Calculated properties

H loss from Si₃H₈* to form SiH₃SiH₂SiH₂* and H* on the Si-terminated (112) facet of tetragonal-phase MoSi₂ already carrying 16.9 Si adatoms per nm², 1.24 nm² cell
functional: harmonic transition-state theory on r²SCAN+rVV10//rev-vdW-DF2
remark: the same calculation in rev-vdW-DF2 missed its lab check on clean surfaces' barriers; the layer has a lower arrangement that the search missed; the surface itself rearranges; counts from the reactant's rearranged layer
log10 of the reactive sticking probability at 300 °C: -4.2

polar orthorhombic (Pca21) Hf0.5Zr0.5O2 with La on 6.25% of the cation sites and compensating vacancies on 1.56% of the O sites, (001) film at -2% biaxial strain, one quasi-random Hf15Zr15La2O63 cell, single domain, axis 1 the long one and 3 along the polarization as counted from fluorite
functional: r²SCAN
remark: not checked against measurements
e31 piezoelectric coefficient: -1.21 C m⁻²
e32 piezoelectric coefficient: -2.04 C m⁻²
e15 piezoelectric coefficient: -0.08 C m⁻²
e24 piezoelectric coefficient: 0.78 C m⁻²

aqueous conversion of [Fe(C6H5O7)(H2O)3] (octahedral, sextet, ligand bound by 1 alcohol O and 2 carboxyl O, protonated at carboxyl O) to [Fe(C6H6O7)(OH)(H2O)2] (octahedral, sextet, ligand bound by 1 alcohol OH and 2 carboxyl O, protonated at carboxyl O and coordinated alcohol O), balanced by liquid water; ligand, in any protonation state: citrate
functional: r²SCAN-D4/SMD//B3LYP-D4 with no outer waters
remark: not checked against measurements
standard Gibbs energy change at 25 °C: 18.7 kJ/mol

p(2×1)-O/Mo(110) (0.5 ML, threefold hollow), surface Mo atom (bonded to O and 10 Mo, and to O of the adsorbate; 1.1 Å below the adsorbate-free surface's top heavy atom) beside intact adsorbed H2O, coverage 0.89 per nm²
functional: r²SCAN+rVV10
r(Mo-O): 2.11 Å
shortest Mo–Mo bond length: 2.60 Å
maximum bond distance r_max(Mo–Mo): 3.23 Å
surface–adsorbate Mo–O bond length: 2.32 Å